Simulation summary

At the harmonic transition-state theory on r2SCAN+rVV10//rev-vdW-DF2 level, the reaction MoOCl4* → MoOCl3* + Cl* on Mo(110) precovered with 5.3 O per nm² (1.12 nm² cell) (remark: the same calculation in rev-vdW-DF2 missed its lab check on clean surfaces' barriers; the layer rearranges into a higher form than its reference, and a lower one may exist) shows a log10 of the reactive sticking coefficient at 300 °C, neglecting site blocking by the layer of 0.0.

At the harmonic transition-state theory on rev-vdW-DF2 level, the reaction CuCl* → Cu* + Cl* on Al-terminated θ-CuAl2(001) precovered with 6.8 CH3 per nm² (1.46 nm² cell) (remark: this method missed its lab check on clean surfaces' barriers; the saddle has no imaginary mode on a rigid slab; the surface itself rearranges; the layer rearranges into a higher form than its reference, and a lower one may exist) shows a log10 of the reactive sticking coefficient at 300 °C, neglecting site blocking by the layer of 0.0.

According to harmonic transition-state theory on rev-vdW-DF2, the decomposition of Al(C2H5)3* to Al(C2H5)2* + C2H5* on the (110) face of NiAl terminated by both aluminum and nickel and carrying 12.8 Al adatoms per square nanometer (0.94 nm² cell) (remark: this method missed its lab check on clean surfaces' barriers; no saddle, as the path falls straight to the products; may be too fast, as any rise to the separated fragments isn't counted) has a log10 of the reactive sticking coefficient at 300 °C of 0.0.

According to harmonic transition-state theory on RPBE//rev-vdW-DF2, the reaction O2* → 2 O* on Ir(111) precovered with 1.9 acac per nm² (1.61 nm² cell, acac: acetylacetonate) (remark: the barrier may be too high, as the path starts above the reactants' lowest state; any barrier to entering the layer is left out) has a log10 of the reactive sticking coefficient at 300 °C, neglecting site blocking by the layer of 0.0.

At the harmonic transition-state theory on RPBE//rev-vdW-DF2 level, the reaction Ru(cymene)(chd)* → Ru(cyclo[CH2CHCHCHCHCH])(cymene)* + H* on Ru(0001) precovered with 5.0 H per nm² (1.59 nm² cell, chd: 1,3-cyclohexadiene, cymene: p-cymene) (remark: the search may have missed a lower arrangement of the layer; any barrier to entering the layer is left out; may be too fast, as any rise to the separated fragments isn't counted) shows a log10 of the reactive sticking coefficient at 300 °C, neglecting site blocking by the layer of -15.6.

At the harmonic transition-state theory on rev-vdW-DF2 level, C2H2(ads) → 2 CH(ads) on Rh(111) with 11.9 preadsorbed O atoms per nm² (1.01 nm² cell) (remark: this method missed its lab check on clean surfaces' barriers; the layer rearranges into a higher form than its reference, and a lower one may exist; any barrier to entering the layer is left out) shows a log10 of the reactive sticking coefficient at 300 °C, neglecting site blocking by the layer of -3.2.

At the harmonic transition-state theory on optB88-vdW//rev-vdW-DF2 level, Cl loss from MoOCl4* to give MoOCl3* and Cl* on the Si-terminated (112) facet of tetragonal-phase MoSi2 already carrying 12.1 O adatoms per nm² (1.24 nm² cell) (remark: the same calculation in rev-vdW-DF2 missed its lab check on clean surfaces' barriers; the layer has a lower arrangement that the search missed; the surface itself rearranges; may include a further rebuilding of the surface; any barrier to entering the layer is left out) shows a log10 of the reactive sticking coefficient at 300 °C, neglecting site blocking by the layer of 0.0.

At the harmonic transition-state theory on r2SCAN+rVV10//rev-vdW-DF2 level, the reaction SiI4* → SiI3* + I* on Si-terminated TiSi(210) (axes b < c < a) (remark: the same calculation in rev-vdW-DF2 missed its lab check on barriers; it probably has a faster way to split) shows a log10 of the reactive sticking coefficient at 300 °C of 0.0.

At the harmonic transition-state theory on r2SCAN+rVV10//rev-vdW-DF2 level, H loss from Si2H6* to form SiH3SiH2* and H* on the Si-terminated (111) facet of C54-type TiSi2 already bearing 10.3 Cl adatoms per nm² (1.36 nm² cell) (remark: the same calculation in rev-vdW-DF2 missed its lab check on clean surfaces' barriers; the layer has a lower arrangement that the search missed; the barrier may be too high, as the path starts above the reactants' lowest state; the surface itself rearranges; counts from the reactant's rearranged layer; the top may be too high, as its layer is in a higher form than the reactant's; may include a further rebuilding of the surface) shows a log10 of the reactive sticking coefficient at 300 °C, neglecting site blocking by the layer of -15.4.

According to harmonic transition-state theory on RPBE//rev-vdW-DF2, the reaction CO2* → CO* + O* on Si-terminated CoSi2(111) precovered with 3.6 CO per nm² (1.12 nm² cell) (remark: any barrier to entering the layer is left out) has a log10 of the reactive sticking coefficient at 300 °C, neglecting site blocking by the layer of -9.6.